Computed values

Formula, Symmetry, Case, Method, Remark, Result
Cu2ZnHfSe4, I-4, under uniaxial strain of +1% in the [001] direction, MACE-MPA-0 (machine-learned potential), -, "energy difference ΔE with respect to the unstrained lattice 0.233 meV atom⁻¹; σ (uniaxial, tension positive) 0.317 GPa"
fluorite-type CrH2, -, -, r2SCAN meta-GGA, not the ground state; doubtful, polycrystalline longitudinal sound velocity 6.136 km s⁻¹; transverse wave speed cT in a polycrystalline solid 3.828 km s⁻¹; θD^el 661.9 K